First-principles data

At the r²SCAN+rVV10 level, the band of the twist of NH2 bonded to Hf and Si (one mode per cell) at the reacting site after the step N-H* + Hf(NEtMe)4 → N-Hf(NEtMe)3* + HNEtMe on Si(100)-(2×1) surface made up of H–Si–Si–NH2 dimers with all NH2 groups on one side of the row (1.2 nm² cell) (remark: the product may have lower forms) shows a band position (harmonic approximation) of 940 1/cm and a harmonic band position after H → D exchange of 692 1/cm.
At the HSE06 on r²SCAN geometries level, a Zn atom (bonded to 4 O; 3.60 Å from the defect) at interstitial H (charge -1; as H on metal; nearest metals Zn at 1.7 Å, Zn at 1.7 Å, Ga at 2.9 Å, Zn at 3.2 Å and Zn at 3.2 Å) in amorphous oxide of Ga and Zn in the atomic ratio 1:5 (remark: such values missed their lab check; a learned potential made the glass; usually not the lowest form at this charge) shows a nuclear quadrupole coupling constant C_Q of ⁶⁷Zn of 19.4 MHz.
According to DFT (r2SCAN), the bound I–vacancy pair, with the vacancy on the Al site, in rhodium aluminide [Pm-3m] (I next to 8 Rh and 6 Al) has a ħω_min of the three I normal modes (frozen host) of 17 meV, an intermediate ħω of the three localized I modes in a rigid host lattice of 17 meV and a vibrational quantum hν of I in a rigid host (stiffest of three modes) of 17 meV.
At the LAK on r²SCAN geometries level, Zn2SnO4 (P4122) with 12.5% Si substitution for Sn (1.5×10²¹ cm⁻³) (periodic array of neutral dopants, at the undoped r2SCAN lattice, no spin-orbit coupling) (remark: not checked against measurements) shows an energy shift upon doping of the lowest component of the split valence band maximum of 0.002 eV, a spectral weight carried by the lowest component of the split valence band maximum of 74 %, a valence band edge shift due to doping (second split component from the bottom) of 0.135 eV and a spectral weight carried by the second-lowest component of the split valence band maximum of 21 %.
According to r²SCAN on r²SCAN+rVV10 geometries, the reaction Ga-O + NH3 → Ga-NH2 + H-O of one molecule with one Ga-O bond in amorphous phase of Ga2O3 (at one 2.01 Å bond picked as typical, with the attacked Ga bonded to 6 O, and the leaving O to 3 Ga at angles of 112° and 136° to the bond) (remark: barely checked against measurements; a learned potential made the glass; other bonds change too; probably about 0.2 eV too low, to judge by coupled cluster on molecules; the search is unsure in glasses with a metal; includes a lasting rearrangement of the glass; a higher saddle may lie on the way) has a ΔE‡ (relative to the separated gas molecule and glass) of 2.39 eV.
At the rev-vdW-DF2 level, CH3CNC(CH)CH2* dissociating to CH2C(CH)N* + CH3C* on Al/Cu-terminated θ-CuAl2 (101) (remark: the surface itself rearranges) shows a dTS(N-C), breaking bond of 1.98 angstrom, a magnitude of the imaginary frequency at the transition state in the rigid-slab approximation of 191 1/cm, a net adsorbate charge at the transition state from Bader analysis of -3.69 e and a ΔZPE‡ (forward) of -0.08 eV.
At the RPBE//rev-vdW-DF2 level, NH2NH on acac-precovered Ru(10-15) (1.8 acac/nm²) (1.69 nm² cell, acac: acetylacetonate) (remark: the same calculation in rev-vdW-DF2 missed its lab check on clean surfaces) shows a formation energy referenced to gas-phase NH3 and H2 of 1.22 eV.
At the PBEsol on rescaled r²SCAN geometries level, an additional F atom in a-Ta75Si25 (mean over cells, without zero-point energy) (remark: not checked against measurements; for H in metallic glasses such barriers are mostly above the measured ones; a learned potential made the glass) shows a permeability activation energy EΦ per atom referenced to F2(g) of -0.67 eV.
According to DFT (r2SCAN), an O atom (bonded to 3 Ga; 2.64 Å from the defect) at an O vacancy holding two H (charge +2; as one H on metal and a hydroxyl; the missing O was bonded to 3 Ga; nearest metals Ga at 1.6 Å, Ga at 2.6 Å, Ga at 3.0 Å, Ga at 3.3 Å and Ga at 3.3 Å) in amorphous oxide of Ga and Zn in the atomic ratio 5:1 (remark: not checked against measurements; a learned potential made the glass; without the cell's charged background, about 0.2 eV higher per unit of positive charge; with the core hole its sign may differ) has an initial-state O 1s core-level shift (CLS) from the mean O binding energy in the defect-free film of 0.18 eV and an initial-state contribution to the O 1s binding energy shift, referenced to the same atom with no defect present of 0.39 eV.
At the hybrid DFT (HSE06) level, Al on Zr's site next to interstitial H in HfZrO4 [Pc] (polar orthorhombic phase, Hf and Zr in alternate (001) planes, charge +1, spin 1/2, about C1 symmetry, nucleus: Hf with 7 O at 2.05 to 2.27 Å, 2.11 Å from the atom with the most spin) (remark: a lower, rearranged state exists; the isotropic part lacks core polarization) shows a principal component of A(¹⁷⁷Hf) with the smallest absolute value of -13.2 MHz, a ¹⁷⁷Hf HFC principal value Aii (second largest in magnitude) of -13.8 MHz and a ¹⁷⁷Hf principal hyperfine coupling constant (largest in magnitude) of -14.6 MHz.
At the DFT (r2SCAN) level, an O atom (bonded to 4 In; 2.87 Å from the defect) at interstitial H (charge -1; as a hydroxyl; nearest metals In at 2.3 Å, In at 2.7 Å, In at 2.7 Å, In at 2.8 Å and In at 3.1 Å) in In2O3 (amorphous) (remark: not checked against measurements; a learned potential made the glass; it may ionize in a larger cell; metals trap two of the electrons, and in HSE06 such forms are almost never as stable as charge +1; includes a lasting rearrangement of the glass; without the cell's charged background, about 0.2 eV higher per unit of positive charge; with the core hole its sign may differ) shows an initial-state O 1s core-level shift (CLS) from the mean O binding energy in the defect-free film of -0.19 eV and an initial-state contribution to the O 1s binding energy shift, referenced to the same atom with no defect present of -0.09 eV.
At the LAK on r²SCAN geometries level, heavily magnesium-doped InAlP2 (P-4m2) with 12.5% aluminum-site substitution (1.4×10²¹ cm⁻³) (ordered alloy, periodic array of neutral dopants, at the undoped r2SCAN lattice, no spin-orbit coupling) (remark: the same calculation in HSE06 missed its lab check) shows a m*_opt (holes) of 0.769 m_e and a bare plasma frequency ωp of 1.56 eV.
According to r²SCAN+rVV10, one Cl atom on free-standing h-BN monolayer with a V4 pore (one N plus three neighbours removed) whose 6 rim atoms each bond one H (where it lands) has a displacement of the most displaced sheet atom of 0.30 angstrom and a M_tot (spin) of 1 μ_B.
According to ωB97X-D3(BJ), an intermediate of the gas-phase protolysis Sc(Me-amd)Cp2 + HCl → ScCp2Cl + HMe-amd (singlet, whose only reacting bonds are the old Sc-N and the new H-N; HMe-amd: N,N'-dimethylacetamidine, Me-amd: N,N'-dimethylacetamidinate) has a d(H–N) for the bond formed by the reaction of 1.10 angstrom and a Mayer bond index of the H-N bond that the reaction creates of 0.67.
According to r²SCAN-D4/SMD//B3LYP-D4 with no outer waters, the aqueous conversion of [Fe(C4H2O4)(H2O)4]⁺ (octahedral, sextet, ligand bound by 2 carboxyl O) to [Fe(C4H3O4)(OH)(H2O)4]⁺ (octahedral, sextet, ligand bound by 1 carboxyl O, protonated at carboxyl O) (balanced by liquid water; ligand, in any protonation state: maleate) (remark: not checked against measurements) has a Gibbs energy change under standard-state conditions at 25 °C of 1.9 kJ mol⁻¹.
According to HSE06 on r²SCAN geometries, a Ga atom (bonded to 5 O at 1.87 to 2.09 Å) in amorphous oxide with a metal composition of In:Ga:Zn = 3:1:1 (defect-free, quenched sample 7) (remark: such values missed their lab check; a learned potential made the glass) has a ⁷¹Ga QCC (C_Q) of -27.9 MHz.